Computed values

crystal, space group, functional, remark, mean electron mass [m_e]
KBa2BiO5, Immm, DFT (r2SCAN), -, 0.76
ZnMgLi2As2, P-4m2, LMBJ, -, 0.74
In8P7As, R3m, DFT-PBEsol, doubtful: the gap is so narrow that the bands may be inverted, 0.03
Sr2AuP, Fm-3m, TM, -, 0.16